Simulation summary

gas-phase dissociative ionization e⁻ + InMe2(SiMe3) → InMe(SiMe3) + CH3⁺ + 2 e⁻ by r²SCAN-D4//ωB97X-D3(BJ) (remark: not checked against measurements) => 0 K thermochemical limit for the reaction 12.53 eV
gas-phase DEA reaction BF₂Cl + e⁻ → BFCl + F⁻ by ωB97M-V//ωB97X-D3(BJ) (remark: not checked against measurements) => 0 K thermochemical limit for the reaction 3.94 eV
electron-impact ion-pair formation from gas-phase SbFCl giving SbF⁺ and Cl⁻ by ωB97M-V//ωB97X-D3(BJ) (remark: not checked against measurements) => 0 K thermochemical limit for the reaction 8.33 eV
gas-phase dissociative electron attachment e⁻ + Mo(NtBu)(NH2) → Mo(NtBu)⁻ + NH2 by PBE0-D3(BJ)//ωB97X-D3(BJ) (remark: not checked against measurements) => 0 K thermochemical limit for the reaction 3.33 eV
gas-phase dissociative ionization e⁻ + SnMe3(OMe) → SnMe2(OMe) + CH3⁺ + 2 e⁻ by r²SCAN-D4//ωB97X-D3(BJ) (remark: not checked against measurements) => 0 K thermochemical limit for the reaction 12.76 eV
gas-phase DEA reaction SiFClI + e⁻ → SiFCl + I⁻ by r²SCAN-D4//ωB97X-D3(BJ) (remark: not checked against measurements) => 0 K thermochemical limit for the reaction -1.38 eV
gas-phase dissociative electron attachment e⁻ + SiMe3(iBu) → SiMe2(iBu)⁻ + CH3 by PBE0-D3(BJ)//ωB97X-D3(BJ) (remark: not checked against measurements) => 0 K thermochemical limit for the reaction 2.94 eV
gas-phase dissociative ionization e⁻ + YEtCl2 → YEtCl + Cl⁺ + 2 e⁻ by CCSD(T)//ωB97X-D3(BJ) (remark: not checked against measurements) => 0 K thermochemical limit for the reaction 18.44 eV
gas-phase dissociative ionization e⁻ + InMe3(PH3) → InMe2(PH3) + CH3⁺ + 2 e⁻ by PBE0-D3(BJ)//ωB97X-D3(BJ) (remark: not checked against measurements) => 0 K thermochemical limit for the reaction 12.65 eV
gas-phase dissociative ionization e⁻ + GeMeBr2 → GeBr2⁺ + CH3 + 2 e⁻ by CCSD(T)//ωB97X-D3(BJ) (remark: not checked against measurements) => 0 K thermochemical limit for the reaction 10.96 eV
the gas-phase dissociative ionization e⁻ + AlH(SiH3) → Al(SiH3) + H⁺ + 2 e⁻ by PBE0-D3(BJ)//ωB97X-D3(BJ) (remark: not checked against measurements) => 0 K thermochemical limit for the reaction 15.84 eV
dissociative attachment process e + SnH₂Cl → H + SnHCl⁻ in the gas phase by r²SCAN-D4//ωB97X-D3(BJ) (remark: not checked against measurements) => 0 K thermochemical limit for the reaction 0.16 eV
gas-phase dissociative ionization e⁻ + SnH2(NMe3) → SnH2 + NMe3⁺ + 2 e⁻ by CCSD(T)//ωB97X-D3(BJ) (remark: not checked against measurements) => 0 K thermochemical limit for the reaction 8.91 eV
gas-phase EI fragmentation CF₃CH₂CH₃ + e⁻ → [CF₃CH₂]⁺ (rearrangement ion) + CH₃ + 2e⁻, parent molecule: 1,1,1-trifluoropropane by r²SCAN-D4//ωB97X-D3(BJ) => 0 K thermochemical limit for the reaction 12.64 eV
gas-phase dissociative electron attachment e⁻ + TiCpF2 → TiF2⁻ + Cp by ωB97M-V//ωB97X-D3(BJ) (remark: not checked against measurements) => 0 K thermochemical limit for the reaction 3.04 eV
gas-phase dissociative ionization e⁻ + Ti(SMe)4 → Ti(SMe)3⁺ + SMe + 2 e⁻ by ωB97M-V//ωB97X-D3(BJ) (remark: not checked against measurements) => 0 K thermochemical limit for the reaction 9.88 eV
gas-phase DEA channel CH₂NH₂ + e⁻ → NH₂ + CH₂⁻, parent molecule: aminomethyl radical by CCSD(T)//ωB97X-D3(BJ) (remark: not checked against measurements) => 0 K thermochemical limit for the reaction 3.65 eV
electron-impact ion-pair formation from gas-phase AlHBr giving AlBr⁺ and H⁻ by ωB97M-V//ωB97X-D3(BJ) (remark: not checked against measurements) => 0 K thermochemical limit for the reaction 9.69 eV
gas-phase dissociative electron attachment e⁻ + Sc(vinyl)Cl2 → Sc(vinyl)Cl + Cl⁻ by B2GP-PLYP-D3(BJ)//ωB97X-D3(BJ) (remark: not checked against measurements) => 0 K thermochemical limit for the reaction 1.79 eV
gas-phase ion-pair formation e⁻ + SiH3(dmae) → SiH2(dmae)⁺ + H⁻ + e⁻, dmae: 2-dimethylaminoethoxo by B2GP-PLYP-D3(BJ)//ωB97X-D3(BJ) (remark: not checked against measurements) => 0 K thermochemical limit for the reaction 7.58 eV
gas-phase dissociative ionization e⁻ + nacnac → CH3NC(CH3)CHCCH3⁺ (rearranged) + NMe + 2 e⁻, parent molecule: the neutral radical of the N,N'-dimethyl-2,4-pentanediiminato ligand by PBE0-D3(BJ)//ωB97X-D3(BJ) (remark: not checked against measurements) => 0 K thermochemical limit for the reaction 9.19 eV
gas-phase ion-pair formation e⁻ + GeCl3(SMe) → GeCl2(SMe)⁺ + Cl⁻ + e⁻ by PBE0-D3(BJ)//ωB97X-D3(BJ) (remark: not checked against measurements) => 0 K thermochemical limit for the reaction 7.86 eV
the gas-phase ion-pair formation e⁻ + AcOnBu → CH3CH2CH2CH2OCO⁺ + CH3⁻ + e⁻, parent molecule: butyl acetate by PBE0-D3(BJ)//ωB97X-D3(BJ) (remark: not checked against measurements) => 0 K thermochemical limit for the reaction 10.91 eV
gas-phase ion-pair formation e⁻ + TaCl4(dmp) → TaCl3(dmp)⁺ + Cl⁻ + e⁻, dmp: 3-dimethylaminopropyl by PBE0-D3(BJ)//ωB97X-D3(BJ) (remark: not checked against measurements) => 0 K thermochemical limit for the reaction 6.28 eV
gas-phase ion-pair formation e⁻ + Ta(tBu)Cl4 → TaCl4⁻ + tBu⁺ + e⁻ by B2GP-PLYP-D3(BJ)//ωB97X-D3(BJ) (remark: not checked against measurements; a ground state's spin is unsure) => 0 K thermochemical limit for the reaction 7.05 eV
the gas-phase ion-pair formation e⁻ + ZrCl(NMe2) → ZrCl⁺ + NMe2⁻ + e⁻ by ωB97M-V//ωB97X-D3(BJ) (remark: not checked against measurements; a ground state's spin is unsure) => 0 K thermochemical limit for the reaction 10.02 eV
gas-phase dissociative ionization e⁻ + (SiMe2OMe)2O → CH3OSi(CH3)2OSi(CH3)2OCH2⁺ (rearranged) + H + 2 e⁻, parent molecule: 1,3-dimethoxytetramethyldisiloxane by PBE0-D3(BJ)//ωB97X-D3(BJ) (remark: not checked against measurements) => 0 K thermochemical limit for the reaction 9.63 eV
gas-phase ion-pair formation e⁻ + Si(NMe2)(OMe) → Si(NMe2)⁺ + OCH3⁻ + e⁻ by CCSD(T)//ωB97X-D3(BJ) (remark: not checked against measurements) => 0 K thermochemical limit for the reaction 9.47 eV
gas-phase reaction e + Zn(CF₃) → CF₃⁺ + Zn + 2e by B2GP-PLYP-D3(BJ)//ωB97X-D3(BJ) (remark: not checked against measurements) => 0 K thermochemical limit for the reaction 9.72 eV
gas-phase dissociative ionization e⁻ + Si(O)MeCl → SiMeCl + O⁺ + 2 e⁻ by ωB97M-V//ωB97X-D3(BJ) (remark: not checked against measurements) => 0 K thermochemical limit for the reaction 19.84 eV
gas-phase ion-pair formation e⁻ + Mo(NtBu)(NH2) → Mo(NH2)⁻ + NtBu⁺ (rearranged) + e⁻ by r²SCAN-D4//ωB97X-D3(BJ) (remark: not checked against measurements) => 0 K thermochemical limit for the reaction 10.07 eV
gas-phase dissociative ionization e⁻ + InH(OtBu) → In(OtBu)⁺ + H + 2 e⁻ by B2GP-PLYP-D3(BJ)//ωB97X-D3(BJ) (remark: not checked against measurements) => 0 K thermochemical limit for the reaction 8.98 eV